Simulation summary

Task: estimate the MS1 result for TaNb3Co12 in Im-3m, #229.
Answer: density of states within about 0.4 eV of the Fermi level 0.634 states/eV per atom

Q: What does DFT-HSE06 give for Br at the N position (BrN) in AgBC4N4 in P-43m, #215 (1 out of 16) (remark: doubtful)?
A: The calculated widest gap near the Fermi level is 2.463 eV.

Task: estimate the r2SCAN+D3(BJ)-ATM result for the (100) face of Ag3CuIn in Pnma, #62 (film thickness 3.5 Å).
Answer: calculated band gap 0.0 eV

Q: What does DFT-r2SCAN give for neutral interstitial C (C_{i}) in RuPt12Pd3 in P4/mmm, #123 (periodic cell with 32 atoms)?
A: The density of states within about 0.4 eV of the Fermi level is 1.387 states/eV per atom.